First-principles data

At the HSE06 ΔSCF on r²SCAN+rVV10 geometries level, a surface Hf atom (bonded to 6 O, and to F of the adsorbate; 3.8 Å below the adsorbate-free surface's top heavy atom) beside intact adsorbed HfF4 on amorphous HfO2 with 6.7 OH groups/nm² (coverage 0.84 per nm²) (remark: its lab check passed, but had no case like this; one small patch, and a learned potential made the glass; less sure for a transition metal in a compound) shows an EB(Hf 4f7/2) − EB(substrate Hf 4f7/2) of -0.04 eV.